At the PW91 level, BaPbTi2O6 (P4mm, no. 99) (remark: doubtful: it relaxed to a cell whose proportions differ from the given one's by over 8%) shows an enthalpy of formation of -2.95 eV atom⁻¹.
At the revPBE level, Li2NbTaO6 (R-3, no. 148) (R-3 atomic arrangement with 0% mixed pairs) (remark: doubtful: it includes the strain energy of another functional's geometry) shows an enthalpy of formation of -2.48 eV atom⁻¹.
At the r²SCAN level, Mg4Cd3O7 (R-3m) (remark: doubtful: it includes the strain energy of another functional's geometry) shows an enthalpy of formation of -2.17 eV atom⁻¹.
According to GGA-PBE, AlGaO3 (R32, no. 155) (remark: doubtful: it includes the strain energy of another functional's geometry) has an enthalpy of formation of -2.38 eV atom⁻¹.
At the GGA-PBEsol level, Al2PSb (P-4m2, no. 115) shows an enthalpy of formation of -0.27 eV atom⁻¹.
At the r²SCAN level, YScAlN3 (Imm2, no. 44) (remark: doubtful: it includes the strain energy of another functional's geometry) shows an enthalpy of formation of -1.68 eV atom⁻¹.
According to SCAN, CuSbF4 (Cmmm, no. 65) (remark: doubtful: it includes the strain energy of another functional's geometry) has an enthalpy of formation of -1.82 eV atom⁻¹.
According to r²SCAN, Zn5Se2Te3 (C2/m) has an enthalpy of formation of -0.33 eV atom⁻¹.
According to GGA-PBE, Zr2CoAsP (P63/mmc, no. 194) has an enthalpy of formation of -1.05 eV atom⁻¹.
At the PET-OMAD-S (machine-learned potential) level, Ti3NbSi2Ge2 (Pmmm, no. 47) shows an enthalpy of formation of -0.51 eV atom⁻¹.
According to GGA-PBE, CdTi4P4S (I4/mmm, no. 139) (remark: doubtful: it includes the strain energy of another functional's geometry) has an enthalpy of formation of -0.62 eV atom⁻¹.
According to GGA-PBEsol, CaZn2O3 (P3m1) has an enthalpy of formation of -1.88 eV atom⁻¹.